{"compound": "Si", "system": "S-Pt pair (S(Si)–Pt(Si)), charge state 0, S = 1, approximately C_3v symmetry", "method": "DD-PBE0 on HSE06 geometries", "remark": "the ground state is unsure; sensitive to the k-mesh", "total net spin on platinum atoms [electrons]": 0.44, "total net spin on sulfur atoms [electrons]": 0.05, "total net spin on silicon atoms [electrons]": 1.51}